Simulation summary

reaction cyclo[C(CHC)CHCHCHCH]* → CHCHCHC(CH)CHC* on Ru(0001) precovered with 3.9 O per nm², 1.02 nm² cell
functional: optB88-vdW//rev-vdW-DF2
remark: the same calculation in rev-vdW-DF2 missed its lab check on clean surfaces' barriers; the layer rearranges into a higher form than its reference, and a lower one may exist
activation barrier relative to the adsorbed reactant: 1.21 eV
reverse activation barrier from the adsorbed product: 0.51 eV